DFT results

* Ge, Au_Ge center, at the measured lattice, charge -2, spin 1/2, about Cs symmetry, nucleus: Ge with 4 Ge at 2.45 to 2.46 Å, 4.05 Å from the atom with the most spin, mean of 2 alike: DD-PBE0 on HSE06 geometries (remark: sensitive to the k-mesh; the isotropic part lacks core polarization) isotropic ⁷³Ge hyperfine constant -10.0 MHz, anisotropic ⁷³Ge hyperfine coupling constant b (A∥ = a + 2b) -1.82 MHz